Computed values

C40 TaSi2 by DFT-LDA (remark: doubtful: it includes the strain energy of another functional's geometry) -> energy relative to the P6422 structure 0.01 meV/atom